First-principles data

compound & symmetry & case & functional & remark & result \\
\hline
rhombohedral NbSe$_2$H & R3m, #160 & - & r2SCAN+D3(BJ) & - & average electron effective mass 0.60 m_0 \\
cubic intermetallic LiHfRhPb & F$\bar{4}$3m, #216 & - & BLYP & without LO-TO splitting & top zone-centre optical mode 321 cm-1 \\
tetragonal calcium trisulfide & P$\bar{4}$2$_1$m, #113 & - & PET-OMAD-S (machine-learned potential) & - & bulk modulus B$_0$ 52 GPa \\
LaNb2Ru3 & P4/mmm & - & HSE06 & - & bulk modulus B$_0$ 174 GPa \\
rhombohedral Ir$_4$Sb$_4$Se$_3$S & R3, #146 & - & HSE06 & without LO-TO splitting & top zone-centre optical mode 342 cm-1 \\
rhombohedral Hf$_2$CCd & R3m, #160 & - & HSE06 & doubtful: it includes the strain energy of another functional's geometry & enthalpy of formation -0.62 eV per atom \\
tetragonal hafnium zirconium nitride Hf$_2$Zr$_2$N$_3$ & I4/mmm, #139 & - & r²SCAN & - & D(E) averaged from about 0.2 eV below to about 0.2 eV above E$_F$ 0.445 states/eV per atom \\
Na2TaBiO6 & R3 & +1.6% biaxial strain in the (0001) plane & PET-OMat-S (machine-learned potential) & - & strain energy E$_s$ 4.388 meV/atom; average of the two in-plane principal stresses (tension taken as positive) 3.477 GPa \\
monoclinic rubidium potassium selenide RbKSe$_6$ & C2/m, #12 & - & LDA & - & volume 28.0 A^3/atom \\
triclinic Ba$_2$Te$_2$SeS & P1, #1 & - & r²SCAN & - & lowest ω$_{opt}$(Γ) (< 0 if imaginary) 34.62 cm-1 \\
orthorhombic CBrN & Pmmn, #59 & P = 8 GPa & mTASK & - & calculated minimum direct energy gap 6.156 eV \\
Li2CdI4 & P-42m & +1.2% biaxial strain in the (001) plane & r²SCAN & - & volume 37.5 A^3/atom \\
monoclinic calcium zinc oxide CaZn$_4$O$_5$ & C2/m, #12 & - & PBEsol & - & modulus of rigidity (Hill average) 63.80 GPa; Young's modulus (Voigt–Reuss–Hill average) 168.6 GPa; VRH Poisson's ratio 0.321; longitudinal sound speed in the polycrystalline material 6.309 km s⁻¹; polycrystalline transverse sound velocity 3.238 km s⁻¹ \\
MgZrO3 & R-3 & - & r²SCAN & - & density 4.680 g/cm3; mean distance to the closest neighbouring atom 2.040 angstrom; unit-cell parameter a 5.335 angstrom; lattice parameter c 14.12 angstrom; average of the 6 shortest interatomic distances from the Zr site 2.118 angstrom \\
triclinic Sr$_4$Br$_3$ClI$_4$ & P1, #1 & - & HSE06 & doubtful: it includes the strain energy of another functional's geometry & ΔE$_{mix}$ vs. C2/m SrBrI and C2/m SrClI 4.509 meV/atom \\
orthorhombic Al$_2$NP & Pmc2$_1$, #26 & P = 12 GPa & PET-OMAD-S (machine-learned potential) & - & κ$_l$,avg (300 K) 40.73 W/mK; average lattice thermal conductivity of the isotopically pure crystal at 300 K 40.74 W/mK \\
trigonal hafnium titanium sulfide HfTi$_2$S$_6$ & P$\bar{3}$1m, #162 & - & r2SCAN+D3(BJ) & - & enthalpy of formation -1.68 eV per atom \\
chalcopyrite zinc tin nitride & I$\bar{4}$2d, #122 & - & HLE17 & - & calculated bandgap energy 0.66 eV \\
triclinic Ca$_2$HfZrGe$_2$O$_{10}$ & P$\bar{1}$, #2 & - & SevenNet-0 (machine-learned potential) & - & enthalpy of formation -2.80 eV per atom \\
L12 Ni3Sn & Pm-3m & +1.6% uniaxial strain along [001], other dimensions held & PBEsol & - & lowest ω$_{opt}$(Γ) (< 0 if imaginary) 137.7 cm-1 \\
Mg4SiGeO8 & P3m1 & - & PBEsol & - & longitudinal sound speed in the polycrystalline material 7.549 km s⁻¹; polycrystalline transverse sound velocity 4.271 km s⁻¹; Debye characteristic temperature from elastic data 641.1 K \\
rhombohedral Pb$_3$ZnSe$_2$Te$_2$ & R3m, #160 & - & PBEsol & without LO-TO splitting & top zone-centre optical mode 145 cm-1 \\
wurtzite BeO & P63mc & +2.25% shear strain between [1-100] and [11-20] & r2SCAN+D3(BJ)-ATM & - & strain energy E$_s$ 1.822 meV/atom; τ 3.813 GPa \\
tetragonal intermetallic Ag$_2$AuIn & P4/mmm, #123 & - & LDA & - & volume 17.2 A^3/atom \\